r2SCAN run on ZnCo2In (space group P4/mmm) finished: average DOS within approximately ±0.2 eV of the Fermi level = 0.535 states/eV per atom, mean carrier speed at the Fermi energy = 3.967 10⁵ m/s, isotropic shear modulus μ (Hill approximation) = 83.81 GPa, modulus of elasticity (Hill average) = 215.2 GPa, Poisson's ratio from the Hill-averaged bulk and shear moduli = 0.284, speed of sound (longitudinal, polycrystalline) = 5.420 km s⁻¹
PBEsol run on CsTl2InCl6 (space group R3) finished: incompressibility = 16 GPa